DFT results

AlGa5P6 [P3m1], under +2.25% shear between [0001] and [1-100] by GLLB-SC -> computed direct gap Eg,dir 2.704 eV
HfSSe [P3m1], +6.75% shear strain between [1-100] and [0001] by SevenNet-l3i5+D3(BJ) (machine-learned potential) (remark: without LO-TO splitting) -> highest Γ-point phonon frequency 317 1/cm